{"formula": "3R-MoS2", "sg": "R3m", "case": "S-site Sb (Sb_S), 3a site, 3-fold coordinated by Mo, average neighbour distance 2.40 Å, with elemental reservoirs", "xc": "r2SCAN+rVV10 with HSE06 band edges", "remark": "not converged with the cell's size; not checked against measurements", "defect formation energy at mid-gap [eV]": 2.03, "ground-state defect charge for EF − EV = Eg/2 [e]": -1}
{"formula": "zincblende Ge0.5Si0.5", "sg": "F-43m", "case": "Ge-site W (W_Ge), atoms exchanged with reservoirs of the pure elements", "xc": "HSE06 hybrid DFT", "remark": "a hybrid suits this metal reservoir poorly; not checked against measurements", "defect formation energy at mid-gap [eV]": 3.65, "ground-state defect charge for EF − EV = Eg/2 [e]": 0.00, "defect formation energy at the valence band maximum (q = 0) [eV]": 3.65, "defect formation energy at the valence band maximum (q = -1) [eV]": 4.45}
{"formula": "antiferroelectric ZrPbO3", "case": "Zr-site Mg (Mg_Zr), atoms exchanged with reservoirs of the pure elements", "xc": "r2SCAN with HSE06 band edges", "remark": "not checked against measurements", "defect formation energy at mid-gap [eV]": 3.81, "ground-state defect charge for EF − EV = Eg/2 [e]": -2}
{"formula": "hafnon (HfSiO4)", "case": "Hf-site Zr (Zr_Hf), atoms exchanged with reservoirs of the pure elements", "xc": "r2SCAN with HSE06 band edges", "remark": "not checked against measurements", "defect formation energy at mid-gap [eV]": 0.17, "ground-state defect charge for EF − EV = Eg/2 [e]": 0.00}
{"formula": "ordered Mg0.5Zn0.5O", "sg": "Pmc21", "case": "Mg-site Sc (Sc_Mg), ordered compound, μi set to the pure elements", "xc": "r2SCAN with HSE06 band edges", "remark": "not checked against measurements", "defect formation energy at mid-gap [eV]": -2.78, "ground-state defect charge for EF − EV = Eg/2 [e]": 1}
{"formula": "InSb", "case": "In-site Zr (Zr_In), atoms exchanged with reservoirs of the pure elements", "xc": "HSE06 hybrid DFT", "remark": "an unsure finite-size correction; a hybrid suits this metal reservoir poorly; not checked against measurements", "defect formation energy at mid-gap [eV]": 0.53, "ground-state defect charge for EF − EV = Eg/2 [e]": 1, "defect formation energy at the valence band maximum (q = +1) [eV]": 0.35}
{"formula": "GaAs", "case": "Ru interstitial (Ru_i), atoms exchanged with reservoirs of the pure elements", "xc": "rev-vdW-DF2 with HSE06 band edges", "remark": "a lower state may be missing; not checked against measurements", "defect formation energy at mid-gap [eV]": 3.11, "ground-state defect charge for EF − EV = Eg/2 [e]": 1}
{"formula": "ZrO2", "sg": "P42/nmc", "case": "Nb on Zr's site, with the pure elements as reservoirs", "xc": "HSE06 hybrid DFT", "remark": "a hybrid suits this metal reservoir poorly; not checked against measurements", "defect formation energy at mid-gap [eV]": 1.98, "ground-state defect charge for EF − EV = Eg/2 [e]": 1, "defect formation energy at the valence band maximum (q = +1) [eV]": -0.89, "defect formation energy at the valence band maximum (q = 0) [eV]": 3.25, "defect formation energy at the valence band maximum (q = -1) [eV]": 7.90}
{"formula": "orthorhombic Ta3N5", "case": "Ta-site La (La_Ta), 8f Wyckoff site, 6 N neighbours at a mean 2.09 Å, Δμ_La = -2.82 eV, Δμ_Ta = -1.68 eV", "xc": "r2SCAN with HSE06 band edges", "remark": "not checked against measurements", "defect formation energy at mid-gap [eV]": 3.93}
{"formula": "ordered Ga0.125Al0.875N", "sg": "Cm", "case": "Al-site Ta (Ta_Al), ordered alloy, Wyckoff 4b, NN: 4 N, d_avg = 1.89 Å, Δμi = 0 vs. pure elements", "xc": "r2SCAN with HSE06 band edges", "remark": "not checked against measurements", "defect formation energy at mid-gap [eV]": 2.41, "ground-state defect charge for EF − EV = Eg/2 [e]": 2}
{"formula": "monoclinic As2Se3", "case": "As-site B (B_As), 3-fold Se-coordinated 4e site, d_avg = 2.42 Å, each μ fixed at its elemental-phase value", "xc": "HSE06 hybrid DFT", "remark": "not checked against measurements", "defect formation energy at mid-gap [eV]": 0.59, "ground-state defect charge for EF − EV = Eg/2 [e]": 0.00, "defect formation energy at the valence band maximum (q = 0) [eV]": 0.59}
{"formula": "2H-WS2", "case": "W-site Ti (Ti_W), atoms exchanged with reservoirs of the pure elements", "xc": "rev-vdW-DF2 with HSE06 band edges", "remark": "not checked against measurements", "defect formation energy at mid-gap [eV]": -1.19, "ground-state defect charge for EF − EV = Eg/2 [e]": -2}
{"formula": "α-Si3N4", "sg": "P31c", "case": "Si-site Li (Li_Si), Wyckoff position 6c, 4-fold coordinated by N, mean distance 1.74 Å, elemental reservoirs", "xc": "rev-vdW-DF2 with HSE06 band edges", "remark": "an unsure finite-size correction; not checked against measurements", "defect formation energy at mid-gap [eV]": 3.71, "ground-state defect charge for EF − EV = Eg/2 [e]": -3}
{"formula": "Zn2SnO4", "sg": "P4122", "case": "La on Zn's site, on the 4c site with 4 O neighbours at a mean 1.99 Å, with the pure elements as reservoirs", "xc": "HSE06 hybrid DFT", "remark": "a hybrid suits this metal reservoir poorly; not checked against measurements", "defect formation energy at mid-gap [eV]": -4.84, "ground-state defect charge for EF − EV = Eg/2 [e]": 1, "defect formation energy at the valence band maximum (q = +1) [eV]": -6.51}
{"formula": "4H-SiC", "sg": "P63mc", "case": "La on Si's site, on the 2a site with 4 C neighbours at a mean 1.88 Å, with the pure elements as reservoirs", "xc": "rev-vdW-DF2 with HSE06 band edges", "remark": "not converged with the cell's size; not checked against measurements", "defect formation energy at mid-gap [eV]": 5.55, "ground-state defect charge for EF − EV = Eg/2 [e]": -1}
{"formula": "ordered Ge0.25Si0.75", "sg": "P-4m2", "case": "Si-site Li (Li_Si), chemically ordered alloy, 2g lattice site, coordination shell of 2 Si and 2 Ge with mean radius 2.38 Å, atoms exchanged with the pure elemental phases", "xc": "HSE06 hybrid DFT", "remark": "not checked against measurements", "defect formation energy at mid-gap [eV]": 2.92, "ground-state defect charge for EF − EV = Eg/2 [e]": 0.00, "defect formation energy at the valence band maximum (q = +1) [eV]": 2.82, "defect formation energy at the valence band maximum (q = 0) [eV]": 2.92, "defect formation energy at the valence band maximum (q = -1) [eV]": 3.52, "defect formation energy at the valence band maximum (q = -2) [eV]": 4.24}
{"formula": "AlAs", "case": "Al-site Zr (Zr_Al), atoms exchanged with reservoirs of the pure elements", "xc": "HSE06 hybrid DFT", "remark": "a hybrid suits this metal reservoir poorly; not checked against measurements", "defect formation energy at mid-gap [eV]": 0.80, "ground-state defect charge for EF − EV = Eg/2 [e]": 1, "defect formation energy at the valence band maximum (q = +1) [eV]": -0.24, "defect formation energy at the valence band maximum (q = 0) [eV]": 1.28}
{"formula": "rutile SnO2", "case": "Ar interstitial (Ar_i), atoms exchanged with reservoirs of the pure elements", "xc": "rev-vdW-DF2 with HSE06 band edges", "remark": "a lower state may be missing; not checked against measurements", "defect formation energy at mid-gap [eV]": 7.00, "ground-state defect charge for EF − EV = Eg/2 [e]": 0.00}
{"formula": "zinc-blende BP", "sg": "F-43m", "case": "In on B's site, with the pure elements as reservoirs", "xc": "r2SCAN with HSE06 band edges", "remark": "not converged with the cell's size; not checked against measurements", "defect formation energy at mid-gap [eV]": 4.63, "ground-state defect charge for EF − EV = Eg/2 [e]": 0.00}
{"formula": "alpha-Sb2Te3", "case": "Sb-site Zn (Zn_Sb), atoms exchanged with reservoirs of the pure elements", "xc": "r2SCAN+rVV10 with HSE06 band edges", "remark": "an unsure finite-size correction; not checked against measurements", "defect formation energy at mid-gap [eV]": -0.45, "ground-state defect charge for EF − EV = Eg/2 [e]": -1}
{"formula": "tetragonal TiBaO3", "case": "Ba-site Ru (Ru_Ba), atoms exchanged with reservoirs of the pure elements", "xc": "rev-vdW-DF2 with HSE06 band edges", "remark": "the perfect host is probably unstable at 0 K; not checked against measurements", "defect formation energy at mid-gap [eV]": 7.58, "ground-state defect charge for EF − EV = Eg/2 [e]": 2}
{"formula": "GaInZnO4", "sg": "R3m", "case": "Zn-site Co (Co_Zn), atoms exchanged with reservoirs of the pure elements", "xc": "rev-vdW-DF2 with HSE06 band edges", "remark": "not checked against measurements", "defect formation energy at mid-gap [eV]": 1.04, "ground-state defect charge for EF − EV = Eg/2 [e]": 1}
{"formula": "zincblende AlP", "sg": "F-43m", "case": "Al-site Mg (Mg_Al), atoms exchanged with reservoirs of the pure elements", "xc": "rev-vdW-DF2 with HSE06 band edges", "remark": "not checked against measurements", "defect formation energy at mid-gap [eV]": 0.89, "ground-state defect charge for EF − EV = Eg/2 [e]": -1}
{"formula": "trigonal NbLiO3", "case": "W interstitial (W_i), atoms exchanged with reservoirs of the pure elements", "xc": "rev-vdW-DF2 with HSE06 band edges", "remark": "a lower state may be missing; an unsure finite-size correction; the guest may have taken a host atom's site; not checked against measurements", "defect formation energy at mid-gap [eV]": -3.43, "ground-state defect charge for EF − EV = Eg/2 [e]": 6}